Simulation summary

* Ge, magnesium substitutional (MgGe), at the measured lattice, charge -1, spin 1/2, about Cs symmetry, nucleus: Ge with 4 Ge at 2.42 to 2.45 Å, 2.42 Å from the atom with the most spin: HSE06 (remark: not fully relaxed; probably depends on the cell's size; sensitive to the k-mesh; the isotropic part lacks core polarization) isotropic ⁷³Ge hyperfine constant 2.60 MHz, uniaxial part (A∥ − A<sub>iso</sub>)/2 of the Ge-73 hyperfine tensor -0.95 MHz
* interstitial Co solute atom in hydrogenated amorphous silicon carbonitride SiCN:H (21% H), charge +2, Fermi level at mid-gap, mean over cells' lowest sites: r2SCAN+rVV10 on r2SCAN geometries (remark: not checked against measurements; the glass is a bond-switching model; the guest binds to a flaw of the glass in some cells; the glass settled further in some cells) insertion energy relative to bulk Co 2.32 eV, dissolution energy with respect to a free Co atom -2.57 eV
* second TS of F⁻-induced Ti–O bond scission in aqueous Ti(OH)<sub>3</sub>-OTi(OH)<sub>3</sub> (a molecular model of TiO<sub>2</sub>), 6 further explicit waters, etchant at 1 mol/L, a path on which the metal first binds the new group; at this point: Ti-O breaks: ωB97M-V/SMD//B3LYP-D4 Wiberg bond index of the Ti–O bond to the leaving group 0.10, q<sub>IAO</sub>(central Ti) 1.48 e, leaving O atom charge (IAO) -0.69 e
* NbH3Cp2 adsorbed on Si-terminated NbSi2(10-12) precovered with 4.9 I per nm², 2.05 nm² cell: RPBE//rev-vdW-DF2 (remark: the same calculation in rev-vdW-DF2 missed its lab check on clean surfaces; the surface itself rearranges; the clean surface was searched harder than the layer) adsorption energy difference from the bare surface (positive if weaker) 0.62 eV
* H<sub>2</sub>SO<sub>5</sub>-mediated oxidation of the silicon model compound SiH<sub>2</sub>(SiH<sub>3</sub>)–H at the Si–H bond in aqueous solution, 3 further explicit waters, etchant at 1 mol/L, its parts already together, one-step oxidation: DLPNO-CCSD(T)/CBS//B3LYP-D4 plus ωB97M-V/SMD solvation (remark: this method missed its lab check) Gibbs free energy of association of the separated reactants into the reactant complex at 25 °C 33.3 kJ/mol, activation Gibbs energy ΔG‡ with respect to separated reactants, Si–O and H–O bonds forming, Si–H and O–O bonds breaking, H transfer, 25 °C 114.5 kJ/mol, ΔG of the product complex vs. separated reactants (25 °C) -410.9 kJ/mol
* amorphous In-Zn oxide (In:Zn = 1:3), Zn atom (bonded to 4 O; 3.83 Å from the defect) at an O vacancy holding one H (charge -1; as H on metal; the missing O was bonded to 3 In and 1 Zn; nearest metals Zn at 1.8 Å, In at 1.9 Å, Zn at 2.0 Å, In at 2.8 Å and In at 3.7 Å): r2SCAN (remark: not checked against measurements; a learned potential made the glass; it may ionize in a larger cell; metals trap two of the electrons, and in HSE06 such forms are almost never as stable as charge +1; includes a lasting rearrangement of the glass; without the cell's charged background, about 0.2 eV higher per unit of positive charge; with the core hole its sign may differ) initial-state contribution to the Zn 1s binding energy shift from the average over Zn atoms in the defect-free film -0.28 eV, defect-induced initial-state shift in the Zn 1s binding energy of the same atom 0.04 eV
* selenium-doped SnO<sub>2</sub> (space group P42/mnm) with 4.17% of the tin substituted (1.1×10²¹ dopant atoms/cm³), periodic array of neutral dopants, at the undoped r2SCAN lattice, no spin-orbit coupling: r2SCAN (remark: not checked against measurements) conduction band velocity normalized to the undoped band's at the level one electron per dopant would reach (corrected for the dopant array's band folding) 0.91, spectral weight of the unfolded conduction band at the level corresponding to one electron per dopant 86 %, Se character of the conduction band at the Fermi level corresponding to one electron per dopant 2.5 %, percentage contribution of the replaced atom to the undoped conduction band, at the level it would fill to if each dopant gave one electron 2.2 %
* interstitial O near the interface of amorphous Al2O3 on bixbyite In2O3(001), 7.5 Å into the bixbyite In2O3 from interface 1, bonded to 1 In + 2 O at charge +2, bonded to 4 In at charge -2: TASK (remark: one site in one model; the same calculation in HSE06 missed its lab check) +1/0 ionization level above the VBM of bixbyite In<sub>2</sub>O<sub>3</sub> 0.43 eV
* adsorbate-free Cu(100), N atom (in C6H16NSi; bonded to 2 C and Si) of reacted SiH3(NiPr2) (split into C6H16NSi (on Cu) and H (on Cu)), coverage 0.99 per nm²: RPBE ΔSCF on r2SCAN+rVV10 geometries (remark: not checked against measurements; other products may be lower) ΔBE(N 1s) vs. N bonded to 2 C and Si in SiH<sub>3</sub>(NiPr<sub>2</sub>)(g) (adsorbate-free surface work function added) -1.25 eV
* IrH(CO)4 adsorbed on Ir(111) precovered with 5.8 NH per nm², 1.03 nm² cell: RPBE//rev-vdW-DF2 (remark: the same calculation in rev-vdW-DF2 missed its lab check on clean surfaces; the layer rearranges into a higher form than its reference, and a lower one may exist; an adsorbed state may be short-lived) adsorption energy (negative values indicate binding) -0.71 eV
* amorphous In-Ga-Zn oxide (In:Ga:Zn = 3:1:1), O atom (bonded to 2 In and 1 Zn; to 2 In, 1 Ga and 1 Zn without the defect; 2.67 Å from the defect) at an O vacancy holding two H (charge +2; as one H on metal and a hydroxyl; the missing O was bonded to 2 In and 1 Ga; nearest metals Ga at 1.7 Å, In at 2.3 Å, In at 2.9 Å, In at 3.3 Å and Zn at 3.4 Å): HSE06 on r2SCAN geometries (remark: such values missed their lab check; a learned potential made the glass; includes a lasting rearrangement of the glass) nuclear quadrupole coupling constant C_Q of ¹⁷O 4.09 MHz
* reaction CH<sub>3</sub>C(C)CH<sub>2</sub>* → CH<sub>2</sub>C(C)CH<sub>2</sub>* + H* on Al-terminated D023-ZrAl<sub>3</sub>(110): r2SCAN+rVV10//rev-vdW-DF2 (remark: not checked against measurements) reaction energy at infinite separation of the adsorbed species -0.02 eV
* β-Ga2O3 (space group C2/m), Mg on Ga's site next to Sn on Ga's site, charge +1, spin 1/2, on the Ga site with 6 O at a mean 2.00 Å and the Ga site with 6 O at a mean 2.00 Å, about C1 symmetry, nucleus: Ga with 4 O at 1.81 to 1.92 Å, 1.92 Å from the atom with the most spin: DD-PBE0 on HSE06 geometries (remark: the isotropic part lacks core polarization) Fermi contact term for ⁶⁹Ga -74.6 MHz, b(⁶⁹Ga) (axial hf term, A∥ = a + 2b) 2.11 MHz
* aqueous PAA + HF oxidation of the Si–Ge bond of SiH<sub>3</sub>–GeH<sub>3</sub>, a SiGe cluster model, 3 further explicit waters, etchant at 1 mol/L, its parts already together, one-step oxidation: PBE0-D3(BJ)/SMD//B3LYP-D4 (remark: this method missed its lab check) Gibbs free energy of association of the separated reactants into the reactant complex at 25 °C 25.0 kJ/mol, ΔG‡ relative to separated reactants for Si-O bond formation, Ge-O bond formation, Si-Ge bond breaking, O-O bond breaking and 2 H transfers, 25 °C 103.6 kJ/mol, ΔG of the product complex vs. separated reactants (25 °C) -393.6 kJ/mol
* OH-bearing amorphous InGaZnO<sub>4</sub> in reconstructed form, with HCl added at 5.2 per nm², recoil ejection of ZnCl from the surface, kick along the outward normal to the group ZnCl as a whole, which has 1 Zn-O and 2 Zn-Cl bonds to the surface and whose Zn lies 1.47 Å below the highest atom, 1.16 nm² cell at 0 K: r2SCAN (remark: a learned potential made the glass) pre-kick Zn-O surface-attachment bond length 1.95 Å, pre-kick mean Zn-Cl bond length to the surface 2.33 Å, Zn-Cl bond distance internal to the group, pre-kick 2.19 Å, total Bader charge of the group before recoil 0.55 e, initial Bader charge of the Zn recoil atom 1.19 e, mean Bader charge on the bonded Cl neighbors before the kick -0.62 e
* substitution step from [Ta(C<sub>2</sub>O<sub>4</sub>)(OH)<sub>4</sub>]⁻ to [Ta(C<sub>2</sub>O<sub>4</sub>)<sub>2</sub>(OH)<sub>2</sub>(H<sub>2</sub>O)]⁻ in water (C<sub>2</sub>H<sub>2</sub>O<sub>4</sub> consumed, H<sub>2</sub>O released), ligand, in any protonation state: oxalate: LC-ωPBE-D3(BJ)/SMD//B3LYP-D4 with no outer waters (remark: not checked against measurements, and ωB97M-V/SMD's mean absolute error on binding constants is 9.3 log units) log K at 25 °C 5.7
* Au at the coincidence interface of Ru(0001) with Ti-terminated TiN(111), one solute atom per 1.01 nm², matched at 16:13 surface cells, rotated by 13.9°, TiN strained by 0.3% and 0.3%: RPBE (remark: not checked against measurements; an idealized interface, with no sites tried inside the TiN) segregation energy at the most stable site, relative to a substitutional site in bulk Ru (negative = favorable segregation) -0.88 eV
* H interstitial near the Si(111) interface with SiO<sub>2</sub>, 3.4 Å into the amorphous SiO2 from interface 1, bonded to 1 O at charge +1, bonded to 1 Si at charge -1: HSE06 (remark: one site in one model; a metastable level; includes a wider rearrangement of the stack; its rebonding leaves an atom further out short of a bond; the H stays a proton, with its electrons on the stack's own atoms; this method missed its lab check) E<sub>t</sub> − E<sub>v</sub> (0/-1), Si 0.61 eV, E<sub>C</sub> − E<sub>t</sub> (0/-1, Si) 0.52 eV, thermodynamic transition level ε(0/-1) relative to the valence band maximum of amorphous SiO<sub>2</sub> 4.15 eV, trap level (0/-1) below E<sub>C</sub> of a-SiO<sub>2</sub> 3.32 eV
* m-ZrO<sub>2</sub>, nitrogen at an interstitial site (N<sub>i</sub>), net spin 1 μB at charge +2 and 0 μB at charge +1: DD-r2SCAN (remark: the host also self-traps holes; such barriers missed their lab check, and real ones can be far lower) classical barrier for hole capture at charge state +1 (configuration-coordinate diagram) 0.12 eV, Marcus barrier for hole capture in charge state +1 0.04 eV
* α-quartz SiO<sub>2</sub> (space group P3<sub>2</sub>21), nitrogen-lithium pair (N<sub>O</sub>–Li<sub>i</sub>), net spin 1 μB at charge -1 and 0 μB at charge -2, in a metastable form at charge -1: HISS (remark: one charge is never the lowest (negative U); the pair isn't bound at some charges; one vibration describes it poorly; such values missed their lab check) Huang–Rhys factor S for relaxation in charge state -1 from the geometry of charge state -2 36, effective vibrational quantum ħΩ at charge -1 along the generalized coordinate Q between charge states -1 and -2 61 meV, Huang–Rhys factor S for relaxation in charge state -2 from the geometry of charge state -1 66, effective vibrational quantum ħΩ at charge -2 along the generalized coordinate Q between charge states -1 and -2 37 meV, emission linewidth at 0 K for hole capture by the -2 charge state 0.61 eV
* non-crystalline GeSe<sub>2</sub>, reaction Ge-Se + HCl → Ge-Cl + H-Se of one molecule with one Ge-Se bond, at one 2.44 Å bond picked for a low transition state, with the attacked Ge bonded to 2 Se, and the leaving Se to 2 Ge at an angle of 94° to the bond: r2SCAN+rVV10 (remark: a learned potential made the glass; the attacked bond doesn't fully break) zero-point energy correction to the transition-state energy relative to the free gas and the empty glass -0.04 eV, change in zero-point energy on reaction (from the free molecule and the empty glass) 0.04 eV
* adsorbate-free Ru(0001), C atom (bonded to N and 3 C; one of 2 alike) of intact adsorbed W(NtBu)2(NMe2)2, coverage 0.63 per nm²: r2SCAN+rVV10 (remark: partly dissociated, with a bond stretched by over 18%; at best metastable, as a reacted form is lower) d(C–N) 1.50 Å, d<sub>min</sub>(C–C) 1.52 Å, maximum C–C bond length 1.53 Å, vertical position with respect to the top non-H surface atom prior to adsorption 3.0 Å
* short-circuited TiN(111)/wz-Al<sub>0.67</sub>Sc<sub>0.33</sub>N(0001)/TiN(111) heterostructure with each electrode terminated by its Ti plane, 8 cation planes thick, ordered alloy with zigzag chains of the rarer cation, rock-salt TiN strained to fit the film, abrupt single-domain model, polarized from bottom to top, with one added H atom in the layer of cation plane 5 from the bottom, one per 55 Å², neutral cell, planes counted from the interface that the polarization points away from: r2SCAN+rVV10 (remark: not checked against measurements; the electrode is strained by up to 5.6%) energy shift of the bands in cation layer 1 upon defect formation (E<sub>F</sub> set to zero) -0.08 eV, energy shift of the bands in cation layer 2 upon defect formation (E<sub>F</sub> set to zero) -0.32 eV, energy shift of the bands in cation layer 3 upon defect formation (E<sub>F</sub> set to zero) -0.49 eV, energy shift of the bands in cation layer 4 upon defect formation (E<sub>F</sub> set to zero) -0.66 eV, energy shift of the bands in cation layer 5 upon defect formation (E<sub>F</sub> set to zero) -0.94 eV, energy shift of the bands in cation layer 6 upon defect formation (E<sub>F</sub> set to zero) -0.61 eV
* β-Si<sub>3</sub>N<sub>4</sub>, carbon-vacancy pair (CSi–VN), on the N site with 3 Si neighbours at a mean 1.73 Å, net spin 1 μB at charge 0 and 0 μB at charge -1, in a metastable form at charge -1: DD-r2SCAN (remark: such values missed their lab check) luminescence band width at 0 K for capture of an electron by the defect with charge 0 0.55 eV, emission linewidth at 0 K for hole capture by the -1 charge state 0.76 eV